Formula & Symmetry & Case & Method & Remark & Result \\
\hline
C1 Hf1 Ti1 (010) & Cmmm & 11.5 Å film & r2SCAN & - & electronic density of states near the Fermi level (within about 0.2 eV) 0.620 states/eV per atom \\
2H-niobium(IV) sulfide & P63/mmc & freestanding sheet, 3 layers & PBE+D3(BJ) & - & electronic density of states near the Fermi level (within about 0.2 eV) 0.850 states/eV per atom \\
Ag2NiSn & Pmn21 & - & vdW-DF-C09 & - & electronic density of states near the Fermi level (within about 0.2 eV) 0.454 states/eV per atom \\
Fe1 Ni2 Pt1 (110) & Pmmm & 4.1 Å film & vdW-DF-cx & - & electronic density of states near the Fermi level (within about 0.2 eV) 1.024 states/eV per atom; spin polarization near EF -57.28 %; max. atomic spin moment ms 3.001 μB \\
Bi1 La4 Sb1 (100) & I4mm & 4.7 Å film & PBE & - & electronic density of states near the Fermi level (within about 0.2 eV) 2.051 states/eV per atom \\
Ge1 Mn2 Si1 (001) & P21 & 13.8 Å film & PBEsol & - & electronic density of states near the Fermi level (within about 0.2 eV) 0.756 states/eV per atom; spin polarization near EF -27.22 %; max. atomic spin moment ms 2.844 μB \\
In3 Sr1 (0001) & P63/mmc & 10.0 Å film & PBE+D3(BJ) & doubtful & electronic density of states near the Fermi level (within about 0.2 eV) 0.541 states/eV per atom \\
Pd1 S6 W1 Zr1 & Cm & freestanding sheet, 2 layers & r2SCAN+rVV10 & - & electronic density of states near the Fermi level (within about 0.2 eV) 0.178 states/eV per atom \\
Co1 Fe1 (11-20) & P-6m2 & 7.4 Å film & LDA & doubtful & electronic density of states near the Fermi level (within about 0.2 eV) 2.604 states/eV per atom \\
Mo1 N2 Ru1 & P63/mmc & - & PBEsol & - & electronic density of states near the Fermi level (within about 0.2 eV) 0.711 states/eV per atom \\
ZrTiN2 & P4/mmm & (110) surface, 6.6 Å film & PBEsol & - & electronic density of states near the Fermi level (within about 0.2 eV) 0.432 states/eV per atom \\
Hf1 N2 Ti1 (001) & Pmmn & 15.8 Å film & PBE & - & electronic density of states near the Fermi level (within about 0.2 eV) 0.391 states/eV per atom \\
Ge1 Ni1 Pt1 Si1 (100) & Pmn21 & 5.4 Å film & PBE & - & electronic density of states near the Fermi level (within about 0.2 eV) 0.568 states/eV per atom \\
AuSb2 & Pa-3 & (001) surface, 6.7 Å film & PBE+D4 & - & electronic density of states near the Fermi level (within about 0.2 eV) 0.617 states/eV per atom \\
C1 S1 Ti1 Zr1 (11-20) & R3m & 6.7 Å film & PBE & - & electronic density of states near the Fermi level (within about 0.2 eV) 0.584 states/eV per atom \\
Ag1 S1 & C2/c & - & PBEsol & - & electronic density of states near the Fermi level (within about 0.2 eV) 0.358 states/eV per atom; mean Fermi speed 6.026 10⁵ m/s \\
rutile vanadium(IV) oxide & - & - & LDA & - & electronic density of states near the Fermi level (within about 0.2 eV) 0.589 states/eV per atom; spin polarization near EF 51.26 %; max. atomic spin moment ms 0.846 μB \\
Se4 Sn1 Ta1 & P2/m & - & vdW-DF-C09 & - & electronic density of states near the Fermi level (within about 0.2 eV) 0.446 states/eV per atom \\
rock-salt HfN & Fm-3m & (110) surface, 19.3 Å film & PBE & - & electronic density of states near the Fermi level (within about 0.2 eV) 0.394 states/eV per atom \\
Co1 Ti1 & Pm-3m & - & PBE & doubtful: the run may have ended in a false, metastable or unconverged electronic or spin state & electronic density of states near the Fermi level (within about 0.2 eV) 1.399 states/eV per atom; mean Fermi speed 3.093 10⁵ m/s; max. atomic spin moment ms 0.000 μB \\
Ga5 Mo2 (100) & P4/mbm & 4.6 Å film & PBE & - & electronic density of states near the Fermi level (within about 0.2 eV) 0.464 states/eV per atom \\
N2 Nb1 Ta1 (100) & Imm2 & 7.3 Å film & PBE & - & electronic density of states near the Fermi level (within about 0.2 eV) 0.518 states/eV per atom \\
Se1 Te1 & P4/mmm & - & PBEsol & - & electronic density of states near the Fermi level (within about 0.2 eV) 0.524 states/eV per atom; mean Fermi speed 14.76 10⁵ m/s \\
orthorhombic PdSn (010) & - & 7.9 Å film & PBEsol & - & electronic density of states near the Fermi level (within about 0.2 eV) 0.424 states/eV per atom \\